We ran r²SCAN with half a core hole on an O atom (neighbours Zn at 1.89 Å (which has 4 O), Ga at 1.90 Å (5 O), In at 2.26 Å (6 O), In at 2.29 Å (6 O)) in amorphous phase of In-Ga-Zn-O with 1:2:1 cation stoichiometry (quench 2, defect-free, rearranged to lower energy, 1 eV broadening, energies calibrated to expt. ZnO peak) (remark: such values missed their lab check; a learned potential made the glass) and found that its O K-edge NEXAFS peak position (5th of 5) is 543.7 eV.
When an O atom (neighbours Ga at 1.82 Å (which has 4 O), Zn at 1.85 Å (4 O), In at 2.22 Å (4 O); 3.37 Å from the defect) at an O vacancy (charge 0; the missing O was bonded to 3 In and 1 Ga; nearest metals Ga at 1.5 Å, In at 1.8 Å, In at 2.3 Å, In at 2.8 Å and In at 3.8 Å) in amorphous phase of In-Ga-Zn-O with 4:1:1 cation stoichiometry (smeared by 1 eV, energy axis anchored to the peak position measured for ZnO) is calculated with r²SCAN with a full core hole (remark: such values missed their lab check; a learned potential made the glass), the O K-edge NEXAFS peak position (5th of 6) is 540.7 eV and the O K-edge NEXAFS peak position (6th of 6) is 546.7 eV.